Simulation summary

Task: estimate the r2SCAN meta-GGA result for neutral Ge on the Ru site in WRu₃Ge₄ (space group R3) (supercell size: 32 atoms).
Answer: mean outward shift of the defect site's first shell of neighbours 0.040 Å and largest shift of a host atom 0.309 Å

Task: estimate the r2SCAN meta-GGA result for a neutral missing Ni atom (next to 5 Si and 3 Ti) in Ti₂CoNi₂Si₄ (space group P3m1) (supercell size: 36 atoms).
Answer: mean outward shift of the defect site's first shell of neighbours -0.053 Å and largest shift of a host atom 0.238 Å

Task: estimate the r2SCAN meta-GGA result for a neutral missing S atom in PdGeS (space group Pca2₁) (supercell size: 24 atoms).
Answer: mean outward shift of the defect site's first shell of neighbours 0.103 Å and largest shift of a host atom 0.327 Å

Q: What does r2SCAN meta-GGA give for a neutral missing Fr atom in Fr₂WF₆ (space group Fm-3m) (supercell size: 36 atoms)?
A: The mean outward shift of the defect site's first shell of neighbours is 0.104 Å and the largest shift of a host atom is 0.109 Å.

Task: estimate the r2SCAN meta-GGA result for a neutral Zn vacancy (5-fold site) in Sr2Zn3Ga4Si (space group P-4m2) (30-atom cell).
Answer: mean outward shift of the defect site's first shell of neighbours -0.141 Å and largest shift of a host atom 0.176 Å

Task: estimate the r²SCAN+rVV10 result for a neutral missing Te atom (3-fold site) in Sn₂Te₃ (space group R-3m) (supercell size: 35 atoms).
Answer: mean outward shift of the defect site's first shell of neighbours 0.023 Å and largest shift of a host atom 0.136 Å

Q: What does r2SCAN meta-GGA give for neutral Ge on the Si site (site 2 of 2) in Ge₅Si₂C (space group Cm) (supercell size: 32 atoms)?
A: The mean outward shift of the defect site's first shell of neighbours is 0.036 Å and the largest shift of a host atom is 0.038 Å.

Q: What does r2SCAN meta-GGA give for a neutral Te-on-Ca antisite in Ca3LaY3Te8 (space group R-3m) (30-atom cell) (remark: doubtful: the cell, or its vacuum, may be too small for this result)?
A: The mean outward shift of the defect site's first shell of neighbours is 0.228 Å and the largest shift of a host atom is 0.526 Å.